DFT results

crystal; symmetry; system; observed; method; remark; result
hexagonal diamond Si; P63/mmc; +0.8% uniaxial strain along [0001]; unstrained Si (phase not stated): hole mass 0.16 m_e (smallest effective mass); r2SCAN; -; "directionally averaged hole effective mass (harmonic mean) 0.264 m0; energy difference ΔE with respect to the unstrained lattice 0.863 meV/atom; uniaxial stress σ (positive in tension) 1.724 GPa"
cubic Hf3N4; Fd-3m, cubic; -; -; WC; -; directionally averaged hole effective mass (harmonic mean) 0.622 m0
rhombohedral MnB2ZrO6; R-3, rhombohedral; -; -; PBE; doubtful; directionally averaged hole effective mass (harmonic mean) 1.852 m0
Cs2Tl2I3Cl3; R3m; +1% biaxial strain in the (0001) plane, other dimensions held; -; LDA; -; directionally averaged hole effective mass (harmonic mean) 0.680 m0
orthorhombic tridymite (SiO2); C2221; -1% biaxial strain in the (001) plane; -; PBE; doubtful; directionally averaged hole effective mass (harmonic mean) 2.410 m0
orthorhombic PbSi2C3; Imm2, orthorhombic; -; -; mBJ; -; directionally averaged hole effective mass (harmonic mean) 0.828 m0
rhombohedral HfSi2N4; R3m, rhombohedral; -1% biaxial strain parallel to (11-20); -; PBEsol; doubtful; directionally averaged hole effective mass (harmonic mean) 1.101 m0
rhombohedral WSTe; R3m, rhombohedral; -; -; PBE+D3(BJ); -; directionally averaged hole effective mass (harmonic mean) 0.787 m0
orthorhombic BaSrHfZrO6; Pmmm, orthorhombic; sheared by +0.75% between the [001] and [010] axes; -; PBEsol; doubtful: the cells may differ in a second way, such as a distortion that only some of them made, so their differences needn't come from the stated change; "directionally averaged hole effective mass (harmonic mean) 1.203 m0; energy difference ΔE with respect to the unstrained lattice -2.381 meV/atom; shear stress component 0.225 GPa"
InNbC2; P63mc; +2.4% biaxial strain in the (11-20) plane, other dimensions held; -; vdW-DF-C09; doubtful; directionally averaged hole effective mass (harmonic mean) 0.822 m0
tetragonal KAuMnS2; I-4m2, tetragonal; -; -; PBE; "not the ground state; doubtful: the gap is so narrow that the bands may be inverted"; directionally averaged hole effective mass (harmonic mean) 1.681 m0
PbAs2S2Te2; R-3m; -; -; rVV10; -; "directionally averaged hole effective mass (harmonic mean) 0.224 m0; Voigt–Reuss–Hill shear modulus 23.40 GPa; Young's modulus E in the Hill approximation 58.80 GPa; C11 91.58 GPa; C12 23.69 GPa"